aqueous [In(C10H8N2)(H2O)4]³⁺ ion, octahedral, singlet, ligand bound by 2 ring N; ligand, in any protonation state: 2,2′-bipyridine by B3LYP-D4/C-PCM with no outer waters -> bond length from In to the ligand's ring N 2.215 Å, shortest bond length from In to water 2.213 Å, longest bond length from In to water 2.235 Å